First-principles data

SrCaAg$_{3}$ (space group Cmcm) | DFT (r2SCAN) | density of states within about 0.4 eV of the Fermi level 0.446 states/eV per atom
Ba$_{2}$SrSn$_{2}$Sb$_{4}$ (space group C2/m), (010) face, 5.3 Å thick film | r2SCAN+rVV10 | electron affinity 3.11 eV
NaCaIrH$_{6}$ (space group F$\bar{4}$3m) | N12 | calculated widest gap near the Fermi level 3.363 eV | calculated gap between filled and empty levels 3.363 eV
SnPt$_{3}$S$_{4}$Se$_{4}$ (space group P$\bar{3}$m1), S$_{Se}^{×}$ defect (next to 3 Pt), 36 atoms/cell | DD-RSH-CAM | calculated widest gap near the Fermi level 0.855 eV | calculated gap between filled and empty levels 0.855 eV